DFT results

crystal	symmetry	system	theory	remark	result
NiPd2GaTe2	#194	(0001)-oriented surface, spin-paired calculation	r²SCAN	-	work function 4.6 eV
Sr3Cu2O5	Immm	-	Boltzmann equation in r2SCAN+U	without scattering by spins	ratio of the best direction's lattice thermal conductivity to the worst's at 300 K by the Boltzmann equation in r2SCAN+U 1.51; lattice thermal conductivity in its worst direction at 300 K by the Boltzmann equation in r2SCAN+U 6.19 W/(m K); mean lattice thermal conductivity in r2SCAN+U at 300 K 7.40 W/(m K)
CAsOF7	#11	-	HSE06	-	calculated least direct gap 7.45 eV
BiFeO4	#109	-	r2SCAN+U	-	shear modulus 75 GPa; Young's modulus 197 GPa
PbCoSiO4	#9	-	r2SCAN+U	-	volume 14 Å³/atom
CsLa2ZnTe4I	#140	temperature: 900, bands: hse06, doping: 19	Boltzmann transport at a constant relaxation time (r2SCAN's bands fitted to HSE06's, with spin-orbit coupling)	-	Seebeck coefficient with 10¹⁹ electrons per cm³ at 900 K from the bands alone -361 μV/K; conductivity mass with 10¹⁹ electrons per cm³ at 900 K 0.57 mₑ; complexity factor with 10¹⁹ electrons per cm³ at 900 K 0.9; peak power factor with electrons at 900 K for 10 fs 16.4 μW/(cm K²); peak power factor with electrons at 900 K for 10 fs along the best axis 24.8 μW/(cm K²); ratio of the best axis's peak power factor with electrons at 900 K to the worst axis's at that doping 29.3
Co4AlSi6P	#215	-	r²SCAN	-	volume 13 Å³/atom
ZnAl6Si2	#12	spin-orbit: if heavy	anisotropic Eliashberg theory in r2SCAN	-	superconducting temperature by anisotropic Eliashberg theory in r2SCAN, with any correction for spin-orbit coupling 6.2 K